Simulation summary

We ran r2SCAN meta-GGA on NaInCr₂O₈·2H₂O (C2/m) and found that its hole effective mass along b is 1.8 m_0, its m_h* (7° from c*) is 3.1 m_0 and its hole eff. mass (7° from a) is 16 m_0.